Calculated properties

Crystal, Symmetry, Method, Formation energy [eV per atom]
ZnNi3Ti2, P-3m1, r2SCAN, -0.4
Ga2AuPr, R-3m, r2SCAN, -0.6